{"formula": "rhombohedral Pb2Te3", "sg": "R-3m", "xc": "r²SCAN+rVV10", "theoretical density [g/cm³]": 7.928, "mean nearest-neighbour distance [angstrom]": 3.128, "cell length a [angstrom]": 4.496, "c-axis lattice parameter [angstrom]": 28.62, "Pb-site bond length averaged over the 6 nearest neighbours [angstrom]": 3.173}
{"formula": "RbCdP", "sg": "P63/mmc", "xc": "HSE06", "theoretical density [g/cm³]": 4.161, "mean nearest-neighbour distance [angstrom]": 2.940, "cell length a [angstrom]": 4.423, "c-axis lattice parameter [angstrom]": 10.78, "Rb-site bond length averaged over the 12 nearest neighbours [angstrom]": 3.713}
{"formula": "trigonal Hg2Cd4SeTe5", "sg": "P3m1", "xc": "r²SCAN", "theoretical density [g/cm³]": 6.317, "mean nearest-neighbour distance [angstrom]": 2.795, "cell length a [angstrom]": 4.593, "c-axis lattice parameter [angstrom]": 22.55, "Cd-site bond length averaged over the 4 nearest neighbours [angstrom]": 2.819}
{"formula": "tetragonal PdCuSi2", "sg": "P4/mmm", "xc": "r²SCAN", "theoretical density [g/cm³]": 7.028, "mean nearest-neighbour distance [angstrom]": 2.662, "cell length a [angstrom]": 3.772, "c-axis lattice parameter [angstrom]": 3.756, "Si-site bond length averaged over the 8 nearest neighbours [angstrom]": 2.662}